DFT results

O5V2 (P4mm), metal: Li, role: cathode, start: crystal
functional: HSE06
remark: the crystal is unstable
V_avg (vs. Li, lower cutoff 1.5 V): 2.99 V